Simulation summary

When Ge2SiN4 [Fd-3m] ((111) biaxial strain, ε = +3%) is calculated with PET-OMat-S (machine-learned potential), the E_strain is 30.37 meV per atom and the mean in-plane stress σ_∥ (positive = tensile) is 15.94 GPa.